Simulation summary

Crystal; Symmetry; Method; Remark; Calculated band gap Eg [eV]; measured
roquesite (CuInS₂); -; DFT-HSE06; -; 1.2; band gap = 1.5 eV (tetragonal, direct)
ScSe₂S; Cmcm, #63; r2SCAN+rVV10; -; 0.0; -
C₉H₆Br₂Cl₂N₄O₂; P-1, #2; DFT-HSE06; -; 1.7; -
Ca5PbBr12; C2/m; DFT-HSE06; -; 4.8; -
Fe₃Al₃Si₂; P-1, #2; DFT-HSE06; -; 0.0; -
ErCu3O2(SeO3)2Cl; Pmmn; r2SCAN+U; 4f levels left out; 1.8; -
Fr₂NaHoCl₆; Fm-3m, #225; DFT-HSE06; 4f levels left out; 6.7; -
Fr₃PtO₄; I4/mmm, #139; DFT-HSE06; -; 2.0; -
BaLaAl; Imm2, #44; DFT-r2SCAN; -; 0.0; -
FrYbCl3; Pm-3m; r2SCAN+rVV10; -; 0.8; -
Ba₃Sc₂NpO₉; P-3m1, #164; DFT-HSE06; -; 3.6; -
Mg₂Mn₃AlS₈; C2/m, #12; DFT-HSE06; -; 0.0; -
Fe2Ge; P-62m; DFT-HSE06; -; 0.0; -
Rb₂Mg₂InCl₇; I4/mmm, #139; DFT-HSE06; -; 5.0; -
Eu₂YbWO₆; C2/m, #12; DFT-HSE06; -; 0.9; -
CaAl2Si6O16; P1; DFT-HSE06; -; 6.4; -